At the PBEsol on HSE06 geometries level, C(N)–O(N) in 2H-aluminum nitride (q = +1, S = 1/2, approximately C1 symmetry) shows a net spin on all the Al atoms of 0.14 electrons, a net spin on all the C atoms of 0.52 electrons, a net spin on all the N atoms of 0.34 electrons and a net spin on all the O atoms of 0.00 electrons.